Computed values

Q: What does r²SCAN give for Al2Si7C7N2 in P3m1?
A: The bulk modulus is 222 GPa.

Task: estimate the r²SCAN result for tetragonal FeNi$_{2}$Pt in No. 131.
Answer: density 12.49 g/cm³, energy above the convex hull of competing phases 28 meV/atom, cohesive energy (E$_{coh}$) 5.13 eV atom⁻¹ and density of states at the Fermi level 0.98 per eV per atom

Q: What does r2SCAN, Reuss's bound at 300 K give for Nd2Zn6Ge3 in P-62m?
A: The B$_{R}$ (300 K, r2SCAN) is 80.3 GPa.

Q: What does r2SCAN+U give for hexagonal K$_{4}$Cu$_{6}$O$_{5}$ in No. 190?
A: The bulk modulus is 32 GPa.